DFT results

| Formula | Case | Theory | Remark | Al magnetic moment (Hirshfeld) [Bohr magnetons] | Total magnetic moment [Bohr magnetons] |
|---|---|---|---|---|---|
| Al adatom on a free-standing 1T-SnS$_{2}$ monolayer with a nearest-neighbour S divacancy across the layer, one vacancy in the top and one in the bottom face | where it lands | r2SCAN+rVV10 | the spin state depends on the k-mesh | 0.03 | 1 |
| Al adatom on a free-standing 1T-TiS$_{2}$ monolayer with a nearest-neighbour S divacancy across the layer, one vacancy in the top and one in the bottom face | where it lands | r2SCAN+rVV10 | the spin state depends on the k-mesh | 0.05 | 5 |
| one Al atom on free-standing pristine monolayer 1H-WSe2 | where it lands | r2SCAN+rVV10 | the spin state depends on the k-mesh | 0.00 | 1 |
| one Al atom on free-standing monolayer graphene with a single C vacancy at 2% biaxial stretching | where it lands | r2SCAN+rVV10 | the spin state depends on the k-mesh | 0.14 | 0 |
| Al adatom on free-standing O-doped 1H-WS$_{2}$ monolayer (one upper-face S replaced by O) | where it lands from above | r2SCAN+rVV10 | the spin state depends on the k-mesh | 0.00 | 1 |
| Al single atom on pristine InSe monolayer, free-standing | where it lands | r2SCAN+rVV10 | the spin state depends on the k-mesh | 0.04 | 1 |